{"compound": "thorium diantimonide (ThSb2)", "system": "thin (100)-oriented layer, approx. thickness 9 Å, P instead of the outermost Sb", "method": "r²SCAN", "remark": "doubtful", "density of states within about 0.2 eV of the Fermi level [states/eV per atom]": 0.596}
{"compound": "MoCo", "system": "thin (101)-oriented layer, thickness ≈ 8 Å, indexed as {111} in the underlying cubic cell, Rh substituted for the outermost Co", "method": "r2SCAN+SOC", "density of states within about 0.2 eV of the Fermi level [states/eV per atom]": 0.996}
{"compound": "ordered MoGe0.5Si1.5", "space_group": "Amm2", "system": "(010)-oriented surface, 9.1 Å thin film", "method": "GGA-PBEsol", "density of states within about 0.2 eV of the Fermi level [states/eV per atom]": 0.478}
{"compound": "Fe2Co3Ga", "space_group": "P4/mmm", "method": "GGA-PBEsol", "density of states within about 0.2 eV of the Fermi level [states/eV per atom]": 0.497, "spin polarisation near the Fermi level [%]": -27.97, "shear modulus (Hill average) [GPa]": 98.18, "Young's modulus (Hill average) [GPa]": 254.6, "elastic constant C11 [GPa]": 281.3, "elastic constant C12 [GPa]": 173.1}
{"compound": "LiBi", "space_group": "P4/mmm", "system": "(110) surface, 7.1 Å film", "method": "WC", "remark": "doubtful", "density of states within about 0.2 eV of the Fermi level [states/eV per atom]": 0.502}
{"compound": "ZrTa2Ga9", "space_group": "C2/m", "system": "(100)-oriented surface, 13.8 Å thin film", "method": "GGA-PBEsol", "density of states within about 0.2 eV of the Fermi level [states/eV per atom]": 0.395}
{"compound": "Al", "space_group": "Fm-3m", "method": "LDA", "density of states within about 0.2 eV of the Fermi level [states/eV per atom]": 0.390, "mean Fermi velocity [10⁵ m/s]": 15.13}
{"compound": "L12 AlFe3", "space_group": "Pm-3m", "system": "(111)-oriented surface, 6.2 Å thin film", "method": "GGA-PBE", "density of states within about 0.2 eV of the Fermi level [states/eV per atom]": 1.174, "largest spin moment on one atom [μB]": 2.225}
{"compound": "TiSnSe4", "space_group": "P2/m", "method": "r²SCAN", "density of states within about 0.2 eV of the Fermi level [states/eV per atom]": 0.269}
{"compound": "Mo2Re", "space_group": "Fmmm", "system": "(001)-oriented surface, 19.9 Å thin film", "method": "LDA", "density of states within about 0.2 eV of the Fermi level [states/eV per atom]": 1.012}
{"compound": "TiAl2", "system": "thin (010)-oriented layer, approx. thickness 12 Å, Ni instead of the outermost Al", "method": "GGA-PBE", "density of states within about 0.2 eV of the Fermi level [states/eV per atom]": 0.770}
{"compound": "rhodium dioxide (RhO2)", "space_group": "P42/mnm", "system": "(110)-oriented surface, 9.5 Å thin film", "method": "optB88-vdW", "density of states within about 0.2 eV of the Fermi level [states/eV per atom]": 0.809}
{"compound": "InGaP2", "space_group": "R-3m", "system": "(11-20) surface, 7.5 Å film", "method": "LDA", "density of states within about 0.2 eV of the Fermi level [states/eV per atom]": 0.347}
{"compound": "ordered Si1.5Ge0.5C", "space_group": "I-4m2", "system": "(100)-oriented surface, 9.8 Å thin film", "method": "GGA-PBEsol", "density of states within about 0.2 eV of the Fermi level [states/eV per atom]": 0.127}
{"compound": "yuanjiangite (AuSn)", "system": "(10-10)-oriented surface, 15.3 Å thin film", "method": "GGA-PBE", "density of states within about 0.2 eV of the Fermi level [states/eV per atom]": 0.437}
{"compound": "SnSi2CGe2", "space_group": "Imm2", "system": "(010)-oriented surface, 7.8 Å thin film", "method": "GGA-PBE", "remark": "doubtful: the k-mesh, or the interpolation on it, may be too coarse", "density of states within about 0.2 eV of the Fermi level [states/eV per atom]": 0.317}
{"compound": "ruthenium dioxide (RuO2)", "space_group": "P42/mnm", "system": "(100)-oriented surface, 8.9 Å thin film", "method": "GGA-PBEsol", "density of states within about 0.2 eV of the Fermi level [states/eV per atom]": 0.548}
{"compound": "CoAgCu3", "space_group": "Imm2", "system": "(010)-oriented surface, 3.6 Å thin film", "method": "GGA-PBEsol", "density of states within about 0.2 eV of the Fermi level [states/eV per atom]": 0.987, "spin polarisation near the Fermi level [%]": -64.26, "largest spin moment on one atom [μB]": 1.778}
{"compound": "Pt2InAs", "space_group": "Pmn21", "system": "(100) surface, 5.6 Å film", "method": "GGA-PBE", "density of states within about 0.2 eV of the Fermi level [states/eV per atom]": 0.514}
{"compound": "body-centered cubic niobium", "system": "(110)-oriented surface, 6.9 Å thin film", "method": "optB86b-vdW", "density of states within about 0.2 eV of the Fermi level [states/eV per atom]": 1.335}
{"compound": "ordered Zr0.5Ti0.5N", "space_group": "R-3m", "system": "(10-10)-oriented surface, 4.5 Å thin film", "method": "GGA-PBE", "density of states within about 0.2 eV of the Fermi level [states/eV per atom]": 0.494}
{"compound": "ordered HfTe1.5S1.5", "space_group": "Pm", "system": "free-standing 2D crystal, number of layers: 3", "method": "r2SCAN+D3(BJ)-ATM", "remark": "doubtful", "density of states within about 0.2 eV of the Fermi level [states/eV per atom]": 0.141}
{"compound": "Au3Bi", "space_group": "Pmmn", "system": "(100) surface, 4.6 Å film", "method": "GGA-PBE", "remark": "doubtful", "density of states within about 0.2 eV of the Fermi level [states/eV per atom]": 0.327}
{"compound": "cobalt monophosphide (CoP)", "system": "thin (100)-oriented layer, film thickness ~8 Å", "method": "WC", "density of states within about 0.2 eV of the Fermi level [states/eV per atom]": 0.647}